Calculated properties

[r2SCAN+rVV10] amorphous SiO2 of low density, one Ar atom, at one cell's lowest site, centred 3.39 Å from the nearest atom of the undisturbed glass, closest contact Ar to O 3.40 Å, at rest (remark: the glass is a bond-switching model): Bader effective charge of argon = 0.00 e, maximum displacement magnitude among the glass matrix atoms = 0.01 angstrom, host strain energy = 0.00 eV